rock-salt CsBr: theory against experiment

Lattice constant a: calculated: DFT (PBEsol) 7.2 Å; DFT (r2SCAN) 7.318 Å; DFT (PBE) 7.387 Å | experiment: 7.23 Å (β, rock-salt)